DFT results

| Crystal | Symmetry | expt. | Method | Remark | Result |
|---|---|---|---|---|---|
| Mg2SiO4 | Fd-3m | Mg2SiO4 (forsterite, Pnma): size of the birefringence = 0.035 (at 589 nm, gamma minus alpha); Mg2SiO4 (olivine): refractive index = 1.651 (at 589 nm, mean index) | DFT-LDA | - | average ε∞ 3.091; long-wavelength index of refraction (isotropic average) 1.758; extraordinary minus ordinary refractive index 0.000 |
| strontium calcium tin selenide (SrCaSn₄Se₆) | C2/m | - | r2SCAN meta-GGA | doubtful: the cells may differ in a second way, such as a distortion that only some of them made, so their differences needn't come from the stated change | average ε∞ 14.60 |
| Be₂Br₃Cl₃Cs₂ | P1 | - | r2SCAN+D4 | - | average ε∞ 2.599; long-wavelength index of refraction (isotropic average) 1.612 |
| mercury lead chloride (HgPb₂Cl₄) | C2/m | - | DFT (PBEsol) | - | average ε∞ 4.362; long-wavelength index of refraction (isotropic average) 2.088 |